| formula | system | functional | remark | thermodynamic energy threshold E_thr at 0 K [eV] |
|---|---|---|---|---|
| SiH2I + H⁻ channel of DEA to gaseous SiH3I | - | r2SCAN-D4//ωB97X-D3(BJ) | not checked against measurements | 2.92 |
| gas-phase dissociative ionization e⁻ + WCl5(NCMe) → WCl4(NCMe) + Cl⁺ + 2 e⁻ | NCMe: acetonitrile | r2SCAN-D4//ωB97X-D3(BJ) | not checked against measurements | 15.80 |